Formula & Symmetry & Case & Theory & Remark & Result \\
\hline
Fe3Pd5 & Cmmm, orthorhombic & neutral iron vacancy defect (VFe) (next to 4 Fe and 8 Pd), supercell size: 32 atoms & r2SCAN+rVV10 & - & density of states within about 0.4 eV of the Fermi level 0.667 states/eV per atom; spin polarisation near the Fermi level -59.20 %; net spin moment of the cell 43.34 μB; largest spin moment on one atom 3.501 μB \\
CsAcTe2 & R-3m, rhombohedral & - & HSE06 & - & mean electron mass 0.48 m_e \\
WAlO4 & C2/m, monoclinic & scandium-on-tungsten substitution (ScW), sublattice concentration 1/6 & optB88-vdW & - & net spin moment of the cell 1 μB; largest spin moment on one atom 0.358 μB \\
Mo2RhNi & Pmmm, orthorhombic & (110) slab, thickness t = 11.0 Å & HISS & - & work function 4.94 eV \\
triclinic CaGe2O5 & - & carbon-on-oxygen substitution (CO) (site 4 of 5), x_C = 10% & HSE06 & doubtful: two programs disagree under PBEsol & largest spin moment on one atom 1.061 μB \\
MgSc2Au4In & - & (11-20) film, about 12 Å thick ({110} on the underlying cubic axes), with Ga for the outermost In & r2SCAN & - & density of states within about 0.2 eV of the Fermi level 0.495 states/eV per atom \\
CdSnGe2O7 & Imma & Cu substituting for Cd, 1 in 4 & r2SCAN & - & net spin moment of the cell 1 μB; largest spin moment on one atom 0.690 μB \\
HfZrAsP & P-6m2 & - & MS1 & - & density of states within about 0.2 eV of the Fermi level 0.248 states/eV per atom \\
Sr2Ir4ZnSn3 & P-4m2, tetragonal & neutral iridium vacancy defect (VIr) (site 2 of 3), supercell size: 30 atoms & r2SCAN+D3(BJ)-ATM & - & density of states within about 0.4 eV of the Fermi level 0.447 states/eV per atom \\
Ti5Ni3 & P4/mmm, tetragonal & - & r2SCAN & - & volume 14.2 Å³/atom \\
HMnCl3 & P-1, triclinic & 2D form, 1 layer thick & HSE06 & not the ground state & net moment 1.00 μB/atom \\
Ag3CuAl2 & - & thin film exposing the (110) face, slab thickness of about 9 Å, indexed in the ordered cell, Ag atoms nearest the surface replaced with Au & PBEsol & - & mean distance to the nearest neighbour 2.584 Å; height between the outermost atoms 6.792 Å; distance from a replaced site to the nearest atom of the rest of the film 2.553 Å \\
SrAgGe3 & I4mm, tetragonal & (100) slab, thickness t = 9.1 Å & PBEsol+D3(BJ) & doubtful & density of states within about 0.2 eV of the Fermi level 0.281 states/eV per atom \\
MnRu3 & Pmmn, orthorhombic & (100) slab, thickness t = 8.3 Å & PET-OMat-S (machine-learned potential) & - & surface energy 2.29 J/m2 \\
Hf2PtS6 & P-3m1 & - & rVV10 & - & calculated widest gap near the Fermi level 0.705 eV; calculated gap between filled and empty levels 0.705 eV \\
Zr3CN & R3m, rhombohedral & - & LDA & - & density of states within about 0.4 eV of the Fermi level 0.563 states/eV per atom \\